Task: estimate the PBE result for the wurtzite boron phosphide(10-10) surface (13.9 Å film).
Answer: average nearest-neighbor distance ⟨dNN⟩ 1.929 angstrom, slab thickness between the outermost nuclei 12.02 angstrom and minimum interatomic distance 1.830 angstrom

Q: What does revPBE+D3 give for the Al2GaSb3(100) surface (Imm2, No. 44) (8.7 Å film) (remark: doubtful: it includes the strain energy of another functional's geometry)?
A: The surface energy is 0.7 J m-2.

Task: estimate the PBEsol result for the Sn2KAsBr2(11-20) surface (P-6m2, No. 187) (4.2 Å film).
Answer: valence band maximum below the vacuum level 4.5 eV

Q: What does HSE06 give for an isolated sheet of Al2CrMnO4Cl4 (Fmm2, No. 42) (2 layers)?
A: The maximum local spin moment is 3.372 μ_B.

Task: estimate the r2SCAN result for the NbTiO4(010) surface (Cmmm, No. 65) (13.4 Å film).
Answer: surface energy 0.6 J m-2

Task: estimate the r2SCAN result for CoTiGe (P-62m, No. 189).
Answer: density of electronic states g(E) within roughly 0.4 eV on either side of the Fermi level 0.629 states/eV per atom, spin polarization P close to the Fermi level 9.16 % and maximum local spin moment 0.482 μ_B

Q: What does revPBE give for the Ti2CN(110) surface (P4/mmm, No. 123) (8.5 Å film)?
A: The density of electronic states g(E) within roughly 0.2 eV on either side of the Fermi level is 0.244 states/eV per atom.

Q: What does PET-OMAD-S (machine-learned potential) give for YTaC2 (R-3m)?
A: The C44 is 178.9 GPa.

Q: What does LDA give for TiHgN2 (P3m1, No. 156) (remark: doubtful: it includes the strain energy of another functional's geometry)?
A: The ΔEf is -0.5 eV atom⁻¹.

Task: estimate the PBEsol result for Hf substituting for La in LaN3O6 (R3m) (1 in 5) (remark: doubtful).
Answer: substitution energy 2.8 eV

Task: estimate the LDA result for the (101) surface of Mg4SiGe (P4/mmm) (7.2 Å film).
Answer: surface energy 0.7 J m-2

Task: estimate the PBEsol result for a neutral iridium interstitial in pyrochlore Pb2Ir2O7 (44-atom cell).
Answer: maximum host-atom displacement Δr_max 0.962 angstrom

Task: estimate the PBEsol result for W2P3N (Cm).
Answer: polycrystalline transverse sound velocity 3.186 km s⁻¹ and Debye temperature from elastic constants 436.2 K

Task: estimate the PBE result for Nb13Ta2C6N9 (Cm, No. 8) (close pair).
Answer: density of electronic states g(E) within roughly 0.4 eV on either side of the Fermi level 0.451 states/eV per atom and energy change ΔE on forming the pair from isolated defects -0.004 eV

Task: estimate the rev-vdW-DF2 result for neutral antisite molybdenum on the tungsten sublattice in MoWSe2Te2 (P-6m2, No. 187) (24-atom cell).
Answer: calculated largest eigenvalue gap in the neighborhood of the Fermi level 0.704 eV and calculated electronic gap between occupied and empty levels 0.704 eV

Task: estimate the PBE result for the (010) surface of ZrGeO4 (Cmmm) (16.9 Å film).
Answer: average nearest-neighbor distance ⟨dNN⟩ 1.955 angstrom, slab thickness between the outermost nuclei 16.12 angstrom and minimum interatomic distance 1.863 angstrom

Task: estimate the PBEsol result for a neutral barium vacancy in WCoBa2O6 (Fm-3m, No. 225) (30-atom cell).
Answer: total spin moment per cell 11 μ_B and maximum local spin moment 2.832 μ_B

Task: estimate the PBEsol result for Mn substituting for Ni (site 2 of 2) in ThNi (Pnma) (1 in 16).
Answer: substitution energy 1.1 eV

Task: estimate the PBEsol result for the pyrite-type iridium oxide(110) surface (5.2 Å film) (remark: doubtful: the cells may differ in a second way, such as a distortion that only some of them made, so their differences needn't come from the stated change).
Answer: density of electronic states g(E) within roughly 0.2 eV on either side of the Fermi level 0.417 states/eV per atom

Task: estimate the PET-MAD-S 1.6 (machine-learned potential) result for the titanium(0001) surface (P6/mmm, No. 191) (6.5 Å film).
Answer: surface energy 2.2 J m-2
As measured, Ti (phase not stated) has a mean surface energy of 1.7 J/m² (high temperature, printed temperature unit doubtful).

Q: What does SevenNet-0+D3(BJ) (machine-learned potential) give for bismuth on the silicon site in silicon carbide (I-4m2, No. 119) (under +0.5% of biaxial strain in the (001) plane, 1 in 16)?
A: The substitution energy is 4.9 eV.

Q: What does revPBE+D3 give for a (0001) slab of magnesium metastannate (about 10 Å thick, with Ca for the outermost Mg)?
A: The calculated band gap is 2.5 eV.

Q: What does HSE06 give for a sheet of GeS?
A: The conduction band minimum below the vacuum level is 2.9 eV.

Q: What does PBEsol give for the bcc iron(111) surface (4.8 Å film)?
A: The surface energy is 3.2 J m-2.
When Fe (Im-3m) is measured, the mean surface energy is 2 J/m² (rounded value).